* diamond cubic Si, substitutional Mn impurity (MnSi), charge state +1, 2 unpaired electrons: r²SCAN Mn off-centering distance d_off 0.03 Å
* O diffusion in bulk hcp Ti: r²SCAN (remark: this method missed its lab check) E_mig (interstitial O) 2.26 eV
* vacuum-separated ZrO2 (100) slab containing 6 cation planes and constructed from the antipolar orthorhombic structure (space group Pbca), planes indexed in a 10.1 × 5.3 × 5.1 Å lattice, strained by -1.5% along both in-plane axes, bare surfaces: r2SCAN on r2SCAN+rVV10 geometries (remark: not checked against measurements; it may have no barrier to the lower form; only metastable) surface energy per unit area (mean of both faces, relative to the equally strained crystal) 1.95 J/m^2, excess energy over the strain-free bulk monoclinic polymorph (P21/c) 592.9 meV per cation, vacuum-level difference ΔE_vac between the two sides (absolute value) 0.00 eV
* a-Ga-Zn-O (cation ratio Ga:Zn = 2:1), Ga atom (bonded to 4 O; 3.94 Å from the defect) at interstitial H (charge +1; as a hydroxyl; nearest metals Ga at 2.3 Å, Ga at 2.4 Å, Ga at 2.6 Å, Ga at 3.3 Å and Ga at 3.3 Å): r²SCAN (remark: such values missed their lab check; a learned potential made the glass) ⁷¹Ga quadrupolar coupling constant C_Q -12.9 MHz, EFG asymmetry parameter η 0.26
* amorphous In-Ga-Zn oxide (In:Ga:Zn = 1:1:4), O atom (bonded to 2 In and 2 Zn; 2.39 Å from the defect) at an O vacancy with one H 4.2 Å away (charge -1; as H on metal; the missing O was bonded to 1 In and 3 Zn; the metals nearest to the vacant site are Ga at 1.5 Å, In at 1.8 Å, Zn at 2.5 Å, Zn at 2.6 Å and Zn at 3.3 Å): LAK on r2SCAN geometries (remark: such values missed their lab check; a learned potential made the glass; metals trap two of the electrons, and in HSE06 such forms are almost never as stable as charge +1) electric quadrupole coupling constant C_Q of the O-17 nucleus -3.50 MHz
* reaction 2 AlH3(N(CH3)3)(g) + WO2Cl2(g) → W(s) + 2 AlCl(g) + 4/3 N(CH3)3(g) + 2 CO(g) + 6 H2(g) + 1/3 N2(g): ωB97M-V with measured sublimation enthalpies (remark: this method missed its lab check) ΔH_298K for the reaction 3.83 eV
* Al(CH3O)I2* → Al(CH3O)I* + I* over the clean Al-terminated D023-ZrAl3(110) surface: optB88-vdW//rev-vdW-DF2 (remark: this method puts whole depositions too far uphill) surface reaction energy ΔE, each adsorbate in its own cell 0.03 eV
* hydroxylated monoclinic HfO2(-111) surface (2.3 terminal OH/nm², 2.3 bridging OH/nm²), surface Hf atom (bonded to 6 O, and to F of the adsorbate; 1.8 Å below the adsorbate-free surface's top heavy atom) beside intact adsorbed CH3F, adsorbed at a surface density of 0.76 × 10¹⁴ per cm²: HSE06 ΔSCF on r2SCAN+rVV10 geometries (remark: its lab check passed, but had no case like this; less sure for a transition metal in a compound) ΔBE(Hf 4f7/2) vs. the substrate peak 0.28 eV
* wurtzite GaN (P63mc), B on Ga's site next to interstitial Be, charge +1, spin 1/2, about Cs symmetry: r2SCAN on HSE06 geometries (remark: this charge is never the stable one) summed spin population Σρ(B) 0.50 electrons, summed spin population Σρ(Be) 0.02 electrons, summed spin population Σρ(Ga) 0.18 electrons, summed spin population Σρ(N) 0.30 electrons
* zinc-blende GaP, Nb at the Ga position (NbGa), net spin moment: 1 μB for charge +1, 2 μB for charge 0: HSE (remark: such values missed their lab check) emission linewidth at 0 K for electron capture by the +1 charge state 0.14 eV, emission FWHM at 0 K for hole capture in charge state 0 0.14 eV
* non-crystalline GeSe2, reaction Ge-Se + NH3 → Ge-NH2 + H-Se of one molecule with one Ge-Se bond, scission of a representative 2.4 Å bond, with 4 Se around the attacked germanium and 2 Ge subtending 101° at the leaving selenium: r2SCAN+rVV10 (remark: a learned potential made the glass; the highest of 2 saddles; a higher saddle may lie on the way) calculated zone-centre energy gap of the cell at the reaction's saddle point 1.08 eV
* α-cristobalite SiO2(101) with 4.9 NH2 per nm², etch step (*O)SiF3 + HF(g) + H2O(g) → *OH + H2O(g) + SiF4(g) (HF breaking the last Si-O back bond, with H2O as the proton's relay; once the site has reacted with 2 HF), 1.63 nm² cell: HSE06-D3(BJ)//r2SCAN+rVV10 with a ωB97M-V cluster correction (remark: r2SCAN+rVV10 missed its lab check on barriers; a better way to the gas may need less; a higher saddle may lie on the way; a lower path may exist; a proton is already shared or passed in the adsorbed state; the saddle covers only a later part of the step; the surface is metastable, as it has a lower form) effective barrier (largest energy rise from an earlier to a later state along the pathway, including desorption) 1.29 eV